DFT results

We ran optB88-vdW//rev-vdW-DF2 on the surface reaction SiH(CH3)2_ads → SiHCH3_ads + CH3_ads over Ir(111) (remark: the same calculation in rev-vdW-DF2 missed its lab check; the path may rise further; only an estimate, as no saddle converged; a reactant or product has no intact minimum; further bonds break past the saddle) and found that its activation energy from the adsorbed reactant is 0.11 eV. We ran HSE06 on an N-vacancy defect near the interface of pseudomorphically strained Al0.25Ga0.75N on GaN(0001) (1.0 Å into the Al0.25Ga0.75N from interface 1, the Ga face, (0001), of GaN against Al0.25Ga0.75N, at a site bonded to 4 Ga) (remark: one site in one model; this method missed its lab check) and found that its vertical trap level above E_V of GaN, charge state 0 → -1 is 3.90 eV, its E_relax after vertical transition (0 → -1) is 0.70 eV, its vertical trap level above E_V of GaN, charge state -1 → 0 is 2.44 eV, its E_relax after vertical transition (-1 → 0) is 0.76 eV and its ΔQ between the relaxed geometries of charge states 0 and -1 is 2.9 amu^½ Å. When the aqueous cleavage of the Si-N bond of Si(OSiH3)(NH2)2-NHSiH3 (a cluster model of silicon oxynitride) by water (helped by H3PO4) (3 further explicit waters, etchant at 1 mol/L, associative path) is calculated with PBE0-D3(BJ)/SMD//B3LYP-D4 (remark: this method missed its lab check), the complexation free energy at 25 °C (reactant complex minus separated reactants) is -7.1 kJ mol⁻¹, the relative free energy ΔG of the adduct IM1 at 25 °C (separated reactants taken as zero) is -23.0 kJ mol⁻¹, the Gibbs free energy of TS2 (2 H transfers) relative to the separated reactants at 25 °C is -19.4 kJ mol⁻¹, the ΔG of the second intermediate vs. separated reactants (adduct, 25 °C) is -54.4 kJ mol⁻¹, the Gibbs energy of the third activated complex (Si-O bond forming) minus the summed Gibbs energies of the individual reactants at 25 °C is -4.6 kJ mol⁻¹ and the free energy of adduct intermediate IM3 with respect to the isolated reactants at 25 °C is -39.9 kJ mol⁻¹. We ran r2SCAN+SOC + Boltzmann transport with a constant mean free path on PdIn [Pm-3m] (r2SCAN structure) (remark: not checked against measurements) and found that its transverse orbital magnetoresistance Δρ/ρ at Bλ = 100 T nm (averaged over three axes) is 0.51 %, its transverse orbital magnetoresistance Δρ/ρ at Bλ = 1000 T nm (averaged over three axes) is 15 %, its orbital LMR at B × MFP = 100 T nm (mean of three axes) is 0.14 % and its orbital LMR at B × MFP = 1000 T nm (mean of three axes) is 6.1 %. We ran TASK on substitutional Sn on an Ga site near the amorphous HfO2/amorphous InGa3Zn2O8 interface (2.6 Å into the amorphous InGa3Zn2O8 from interface 1) (remark: one site in one model; shallow levels aren't counted) and found that its only stable charge state within the gap of amorphous InGa3Zn2O8 is 1 e. When the I-loss channel forming SiBrI2⁻ in DEA to gaseous SiBrI3 is calculated with B2GP-PLYP-D3(BJ)//ωB97X-D3(BJ) (remark: not checked against measurements), the 0 K thermochemical limit for the reaction is -0.29 eV. We ran RPBE//rev-vdW-DF2 on the reaction Mo(PhEt)2* → Mo(cyclo[C(CHCH3)CHCHCHCHCH])(PhEt)* + H* on Mo(110) precovered with 9.1 O per nm² (1.75 nm² cell, PhEt: ethylbenzene) (remark: any barrier to entering the layer is left out) and found that its E_TS relative to the gas-phase reactant is 1.83 eV. We ran PBEsol + transition-state theory with r2SCAN vibrations on the Al vacancy on Al/Lu-terminated L12 Al3Lu(100) (ideal cut, lowest-energy termination) (remark: the same calculation in r2SCAN missed its lab check on pure metals' adatoms) and found that its log10 of the single-defect diffusivity in cm² s⁻¹ at 300 °C is -22.6, its log10(δD_s / cm³ s⁻¹) at 100 °C, stoichiometric crystal is -57.7, its log10(δD_s / cm³ s⁻¹) at 300 °C, stoichiometric crystal is -40.3 and its log10(δD_s / cm³ s⁻¹) at 400 °C, stoichiometric crystal is -35.5. When Mo(CO)6 adsorbed on a full inhibitor layer of trichloro(propyl)silane (bound by Si(nPr)Cl3 + H* → SiC3H7Cl2* + HCl; 2.7 per nm²) on amorphous Al2O3 with 7.2 OH/nm² (1.11 nm² cell) is calculated with ωB97M-V//r2SCAN+rVV10 (remark: not checked against measurements; one patch of a glass that a learned potential made; the slab has a lower form), the ΔE_ads for the molecularly adsorbed state (negative = stable) is -0.80 eV. We ran r2SCAN+rVV10 on polar orthorhombic (Pca21) HfO2 with Si on 6.25% of the cation sites ((111) film at +2% biaxial strain, one quasi-random Hf30Si2O64 cell, lowest unconstrained path found for polarization reversal in 32 formula units) (remark: the polar phase is strongly distorted) and found that its saddle-point volume per cation site is 33.66 Å^3 and its theoretical band gap (at the transition state) is 4.9 eV. When the point defect Pd_W in 2H-WS2 [P6_3/mmc] (with the pure elements as reservoirs) is calculated with r2SCAN+rVV10 with HSE06 band edges (remark: not checked against measurements), the E_form (E_F at midgap) is 4.88 eV and the stable charge state q at midgap E_F is -1 e. We ran ωB97M-V//r2SCAN+rVV10 on the reaction Zn* + THF(g) → Zn(THF)* at a top Zn atom (originally bonded to 4 Cl) on δ-ZnCl2(100) surface (1.82 nm² cell) (remark: not checked against measurements) and found that its energy change on ligand uptake is -0.76 eV. When gaseous Ga(NHMe)3 (name: tris(methylamido)gallium) is calculated with ωB97X-D3(BJ), the Ga–N distance (center to ligand) is 1.821 angstrom and the θ_N-Ga-N is 120 °. When a polar Pca2_1 Hf0.5Zr0.5O2(111) slab between the (0001) faces of two ruthenium electrodes shorted together (6 cation planes thick, ordered alloy, hcp Ru strained to fit the film, abrupt single-domain model, polarization counted from cubic fluorite, with 1/4 O removed for each outermost cation at its top interface, polarized away from the top interface, at the interface that the polarization points away from) is calculated with r2SCAN+rVV10 (remark: not checked against measurements), the interfacial separation (outermost film cations to first electrode plane) is 2.73 angstrom, the first-layer buckling of the electrode is 0.13 angstrom, the area-normalized Bader charge of the adjacent half-electrode is -0.54 e/nm², the mean QTAIM charge of the outermost O atoms in the film is -1.26 e and the height of the film's outermost O atom relative to its last cation plane is 0.73 angstrom. We ran ωB97M-V//ωB97X-D3(BJ) on gaseous MoF3Cl2 (name: dichlorotrifluoromolybdenum) (remark: not checked against measurements) and found that its adiabatic IE is 9.75 eV, its vertical EA is 3.25 eV, its adiabatic electron affinity E_ea is 3.79 eV and its first VDE of the corresponding monoanion is 4.22 eV. We ran PBEsol ΔSCF on HSE06 geometries on a Hf atom (bonded to 5 O at 1.96 to 2.31 Å and 1 Hf at 3.63 Å; 2.1 Å from the defect's centre; 0.9 Å into the amorphous HfO2 from the interface) at an O vacancy (charge 0; 2.7 Å into the amorphous HfO2 from the interface) in a stack of amorphous HfO2 on amorphous SiO2 (remark: atoms' shifts narrowly missed their lab check; one small model of the interface; the frozen core made Hf's shifts 21% too large in test molecules) and found that its Hf 4f chemical shift relative to the same atom in the absence of the defect is -0.63 eV, its Hf 4f initial-state shift referenced to the same atom without the defect is -0.14 eV and its final-state relaxation contribution to the Hf 4f BE shift vs. the same atom with no defect is -0.49 eV. When the gas-phase dissociative electron attachment e⁻ + AlMe2(NEtMe) → AlMe(NEtMe) + CH3⁻ is calculated with PBE0-D3(BJ)//ωB97X-D3(BJ) (remark: not checked against measurements), the 0 K thermochemical limit for the reaction is 3.49 eV. We ran ωB97M-V//ωB97X-D3(BJ) on ion-pair production in the gas phase (e + PHCl → PCl⁺ + H⁻ + e) (remark: not checked against measurements) and found that its 0 K thermochemical limit for the reaction is 11.35 eV. We ran rev-vdW-DF2 on W_int inside the layer in free-standing Janus WSSe monolayer (2H phase) (remark: the same atoms are lower as another defect; not checked against measurements) and found that its uncharged-defect formation energy (μ_W from bulk bcc W) is 5.67 eV. We ran GGA-PBEsol on a free-standing 1.36 nm thick (111) film of Pt [Fm-3m] (6 atomic layers) (remark: not checked against measurements) and found that its E − E_bulk per atom at 0 K is 0.253 eV per atom and its effective surface energy γ_eff at 0 K (excess energy per nominal area) is 1.83 J/m^2. We ran optB88-vdW//rev-vdW-DF2 on the elementary step CH3CH2CH2CH* → CH3CH2CH2C* + H* at the N/Ti-terminated (100) surface of TiN (remark: the same calculation in rev-vdW-DF2 missed its lab check) and found that its activation energy from the adsorbed reactant is 1.19 eV. We ran transition-state theory with Eckart tunneling on ωB97M-V//ωB97X-D3(BJ) on the homogeneous gas reaction in which Rh(CH2CHCH2)3 and BH3 swap ligands to yield RhH(CH2CHCH2)2 and BH2CH2CHCH2 (remark: not checked against measurements; a lower saddle may exist; overstated, as the saddle lies below the reactants) and found that its decadic logarithm of the reaction rate constant in cm³ per molecule per second at 100 °C in the high-pressure limit is -16.2, its decadic logarithm of the reaction rate constant in cm³ per molecule per second at 200 °C in the high-pressure limit is -15.8, its decadic logarithm of the reaction rate constant in cm³ per molecule per second at 300 °C in the high-pressure limit is -15.5 and its decadic logarithm of the reaction rate constant in cm³ per molecule per second at 400 °C in the high-pressure limit is -15.2. We ran ωB97M-V//ωB97X-D3(BJ) on the gas-phase dissociation Rh(thd)(CO)2⁻ → Rh(CO)2 + thd⁻ (thd: 2,2,6,6-tetramethyl-3,5-heptanedionato) (remark: not checked against measurements) and found that its dissociation energy D_0 is 2.00 eV. We ran GGA-PBEsol on BaGa4 [I4/mmm] (r2SCAN structure) and found that its mean Fermi velocity v_F is 8.60 ×10⁵ m/s.